First-principles data

Ag2ZrS3 (space group Cc) was studied in DFT (r2SCAN), where its electron mass (along b) equals 0.80 m_e, its electron mass (at 17° from a) equals 1.6 m_e and its electron mass (at 17° from the normal to the ab plane) equals 2.0 m_e.
Within r²SCAN+U, Sr₂TaMoO₆ (space group Fm-3m) is found to have a volume of 13.3 Å³ per atom.
ZrPd₃Au₃ (space group P6₃/m) was studied in DFT (r2SCAN), where its field gradient Vzz (Zr) equals 0.72 ×10²¹ V/m², its field gradient's asymmetry (Zr) equals 0.00, its quadrupole coupling size (Zr) equals 3.08 MHz, its highest NQR line (Zr) equals 0.923 MHz, its field gradient Vzz (Pd) equals 5.61 ×10²¹ V/m² and its field gradient's asymmetry (Pd) equals 0.32.
C6H12N2O5S (space group P-1) was studied in r²SCAN+rVV10, where its electrons per atom (filled shells, C 2p) equals 2.8, its band centre from the valence band top (filled shells, C 2p) equals -4.97 eV, its electrons per atom (filled shells, H 1s) equals 0.5, its band centre from the valence band top (filled shells, H 1s) equals -6.12 eV, its electrons per atom (filled shells, O 2p) equals 4.9 and its band centre from the valence band top (filled shells, O 2p) equals -2.45 eV.